{"formula": "Sr2SiO4", "sg": "#139", "xc": "TM", "mean atomic volume [Å3/atom]": 12.1}
{"formula": "Cu2HgGeOTe3", "sg": "#8", "xc": "PBEsol", "formation energy per atom [eV/atom]": -0.20}
{"formula": "PoBiBr", "sg": "#156", "case": "+1% uniaxial strain along [11-20]", "xc": "r²SCAN+rVV10", "directional harmonic mean hole mass ⟨1/mh*⟩⁻¹ [m_e]": 0.855, "50th-percentile optical transition energy [eV]": 3.276, "strain energy Es [meV/atom]": 0.410, "σ (uniaxial, tension positive) [GPa]": 0.381}
{"formula": "CaAuZn2Ga", "sg": "I4mm", "case": "on the lattice of SrAuZn2Ga", "xc": "rev-vdW-DF2", "electronic DOS in a window of about ±0.2 eV centered on the Fermi energy [states/eV per atom]": 0.477}
{"formula": "SiH4", "sg": "C2/c", "case": "at 8 GPa", "xc": "r²SCAN+D3(BJ)", "calculated lowest direct band-gap energy E_dir [eV]": 5.425}
{"formula": "NaPb3Ta2O9", "sg": "#164", "xc": "HSE06", "formation energy per atom [eV/atom]": -1.81}
{"formula": "Rb2GeBr2I2", "sg": "#139", "case": "+1% biaxial strain in the (001) plane", "xc": "HSE06", "lattice parameter a [Å]": 5.591, "c [Å]": 18.40, "D_calc [g cm⁻³]": 3.793, "average nearest-neighbor distance ⟨dNN⟩ [Å]": 3.119, "shortest Ge–neighbor distance in the first coordination shell [Å]": 2.796, "longest center-to-vertex distance in the Ge coordination polyhedron [Å]": 3.001}
{"formula": "ordered Ga0.5Al0.5Se", "sg": "#187", "case": "-1% biaxial strain in the (0001) plane", "xc": "PBEsol+D3(BJ)", "calculated lowest direct band-gap energy E_dir [eV]": 1.612}